We ran HSE06 + one-dimensional multiphonon theory on Ir on Si's site in β-Si3N4 (P63/m) (net spin 1 μB at charge -2 and 0 μB at charge -3, in a metastable form at charge -2) (remark: the spin is unsure; one vibration describes it poorly; the repulsion is overstated; depends on where the coupling is taken; such values missed their lab check badly, and real capture can be far faster) and found that its σn (direct multiphonon, 300 K, q = -2) is 3.5e-20 cm², its σn (direct multiphonon, 150 K, q = -2) is 9.6e-22 cm², its σn (direct multiphonon, 450 K, q = -2) is 2.1e-19 cm², its direct multiphonon electron capture coefficient at 300 K for the defect in charge state -2 is 4.9e-13 cm³/s and its thermal activation energy of σn near 300 K, electron capture at q = -2 is 0.12 eV.
We ran HISS + one-dimensional multiphonon theory with HSE06 coupling on the Ta(Ga) defect in wurtzite GaN (#186) (spin state with total moment 0 μB for defect charge +2 and 1 μB for defect charge +1) (remark: from an extrapolated curve; other routes probably dominate; such values missed their lab check badly, and real capture can be far faster) and found that its σn (direct multiphonon, 300 K, q = +2) is 2.2e-14 cm².